Simulation summary

[r²SCAN ΔSCF on r²SCAN+rVV10 geometries] HfO2 (amorphous, 6.7 surface F per nm²), surface Hf atom (bonded to 4 O and 2 F, and to Cl of the adsorbate; 3.3 Å below the adsorbate-free surface's top heavy atom) beside reacted SiCl4 (split into Cl3Si (on O) and Cl (on Hf)), surface concentration Γ = 0.84 nm⁻² (remark: its lab check passed, but had no case like this; one small patch, and a learned potential made the glass; the surface is metastable, as it has a lower form; other products may be lower; less sure for a transition metal in a compound): E_B(Hf 4f7/2) − E_B(substrate Hf 4f7/2) = 0.61 eV, initial-state Hf 4f7/2 chemical shift referenced to the substrate signal = 0.50 eV, final-state (screening) contribution to the Hf 4f7/2 binding energy shift from the substrate line = 0.11 eV
[RPBE ΔSCF on r²SCAN+rVV10 geometries] clean Pt(111), C atom (in C5MoO5; bonded to O and Mo) of reacted Mo(CO)6 (split into C5MoO5 (on Pt) and CO (on Pt)), surface concentration Γ = 0.94 nm⁻² (remark: its lab check passed, but had no case like this; other products may be lower; a charge-transfer final state, so the main line may lie higher): binding energy of the C 1s photoemission line (zero at the Fermi level, calibrated using one measured line) = 285.64 eV
[r²SCAN] amorphous Ga-Zn-O with Ga:Zn = 2:1, O atom (bonded to 3 Ga and 1 Zn; 2.66 Å from the defect) at an O vacancy holding one H (charge +1; as H on metal; the missing O was bonded to 3 Ga; nearest metals Ga at 1.6 Å, Ga at 2.7 Å, Ga at 3.2 Å, Ga at 3.4 Å and Zn at 3.4 Å) (remark: not checked against measurements; a learned potential made the glass; without the cell's charged background, about 0.2 eV higher per unit of positive charge; with the core hole its sign may differ): ΔE_B(O 1s, initial state) with respect to the pristine-film O average = 0.23 eV, initial-state ΔBE(O 1s) vs. the same atom without the defect = 0.21 eV
[r²SCAN on HSE06 geometries] wurtzite AlN, beryllium-germanium pair (Be_Al–Ge_Al), charge -1, spin 1/2, about Cs symmetry, nucleus: Al with 4 N at 1.89 to 1.91 Å, 2.94 Å from the atom with the most spin, mean of 2 alike, the lower in isotropic coupling's size of 2 such (remark: this charge is never the stable one; the isotropic part lacks core polarization): a_iso(²⁷Al) = -8.64 MHz, ²⁷Al anisotropic hyperfine constant b (A∥ = a + 2b) = 0.26 MHz